First-principles data

AgSc₄Mg, film, in (101) orientation,, film thickness ~13 Å | PBEsol+SOC | vacuum work function: 3.2 eV